{"compound": "La-Pt-In compound La₃Pt₃In₈", "space_group": "C2/m", "method": "DFT (r2SCAN)", "D(EF) with spin-orbit interaction [per eV per atom]": 0.40}
{"compound": "MgHfAs2", "space_group": "R-3m", "method": "DFT (r2SCAN)", "D(EF) with spin-orbit interaction [per eV per atom]": 0.15}
{"compound": "Cu₂GeTe₂Se", "space_group": "Cmc2₁", "method": "r2SCAN+rVV10", "D(EF) with spin-orbit interaction [per eV per atom]": 0.08}
{"compound": "Sc3AuC", "space_group": "Imma", "method": "DFT (r2SCAN)", "D(EF) with spin-orbit interaction [per eV per atom]": 0.80}